AsNOTh$_2$ (P3m1)
functional: LAK
calculated smallest direct gap: 1.582 eV

ordered Ga$_{0.125}$Al$_{0.875}$N (Cmmm), +2% isotropic strain within the (001) plane
functional: DD-RSH-CAM
calculated smallest direct gap: 5.404 eV

ordered MgIn$_{1.5}$Ga$_{0.5}$O$_4$ (R-3m), -3.6% isotropic strain within the (11-20) plane
functional: PBEsol
calculated smallest direct gap: 2.104 eV

dolomite-type C$_2$MgO$_6$Sr
functional: HSEsol
calculated smallest direct gap: 7.243 eV